| crystal | space group | case | functional | remark | result |
|---|---|---|---|---|---|
| Zr₃NiSi₂ | No. 62 | - | r²SCAN | - | nearest neighbours (Ni–Si) 2.32 Å; nearest neighbours (Zr–Ni) 2.61 Å; nearest neighbours (Zr–Si) 2.75 Å |
| SrY₄Au₅ | No. 123 | - | r²SCAN | - | states at the Fermi level 0.55 per eV per atom |
| SrAg₉Al₂ | No. 141 | - | r²SCAN | - | plasma frequency 4.10 eV; rms Fermi velocity 5.78 ×10⁵ m/s; resistivity times mean free path 18.8 ×10⁻¹⁶ Ω m²; lowest plasma frequency 3.93 eV; highest plasma frequency 4.42 eV; resistivity times mean free path along best axis 16.5 ×10⁻¹⁶ Ω m² |
| La₃NpO₄Cl₄ | No. 99 | 237Np nuclear gamma resonance (NGR) spectrum | r²SCAN | - | isomer shift against NpAl2 (Np) 30 mm/s |
| wurtz-stannite AgCd₂GaSe₄ | - | - | r2SCAN+rVV10 | - | distance to the next valence band 0.01 eV |
| Ru₄Rh₄Pt | No. 139 | - | r²SCAN | - | states at Fermi level with spin-orbit coupling 0.93 per eV per atom; cohesive energy with spin-orbit coupling 5.63 eV/atom |
| BaCaB2O5 | P21/c | - | r²SCAN | - | electrons per atom (filled shells, Ba 5p) 5.9; band centre from the valence band top (filled shells, Ba 5p) -10.36 eV; electrons per atom (filled shells, B 2p) 1.1; band centre from the valence band top (filled shells, B 2p) -4.11 eV; electrons per atom (filled shells, O 2p) 5.1; band centre from the valence band top (filled shells, O 2p) -2.35 eV |
| Mg₂ZrCo | No. 99 | - | r²SCAN | - | log moment slope with log volume 0.66; hydrostatic bulk modulus 61.3 GPa |
| SrAg₂SnSe₃S | No. 1 | - | r2SCAN+rVV10 | - | nearest neighbours (Sn–S) 2.41 Å; nearest neighbours (Ag–S) 2.50 Å; nearest neighbours (Sn–Se) 2.53 Å; nearest neighbours (Ag–Se) 2.57 Å; nearest neighbours (Sr–Se) 3.25 Å |
| Li₃Ho₂YTe₆ | No. 12 | - | HSE | 4f levels left out | calculated band gap 1.57 eV |
| cesium zirconate | No. 63 | - | HSE | - | calculated least direct gap 5.40 eV; calculated band gap with spin-orbit coupling 5.39 eV |
| LaNiCu2Zn | Imm2 | - | r²SCAN | - | field gradient Vzz (La) 3.14 ×10²¹ V/m²; field gradient's asymmetry (La) 0.15; quadrupole coupling size (La) 15.6 MHz; highest NQR line (La) 3.34 MHz; field gradient Vzz (Ni) -3.33 ×10²¹ V/m²; field gradient's asymmetry (Ni) 0.17 |
| Rh₅ZnB₂ | No. 71 | - | r²SCAN | - | elastic constant (C44) 105 GPa; elastic constant (C55) 113 GPa; elastic constant (C66) 58.3 GPa |
| TaIrSi | No. 216 | - | r²SCAN | - | electron density of states mass 0.60 m_e; effective density of conduction states at 300 K 1.2e+19 per cm³; distance to the next conduction band 1.30 eV; hole mass 0.76 m_e; hole density of states mass 3.2 m_e; effective density of valence states at 300 K 1.4e+20 per cm³ |
| C4H10Cl2N2NiO2 | P21/c | - | r2SCAN+rVV10 | - | hole mass (at 2° from c) 5.0 m_e; hole mass (along b) 5.8 m_e; hole mass (at 2° from the normal to the bc plane) 46 m_e |
| Tl₂MgSn₂S₆ | No. 12 | - | r2SCAN+rVV10 shifted to the HSE06 gap | - | calculated onset above band gap 0.70 eV; onset of direct absorption at 10 per μm 2.61 eV; direct absorption at 589 nm 0.15 per μm; efficiency of an ideal solar cell 0.5 μm thick by direct absorption 12.0 % |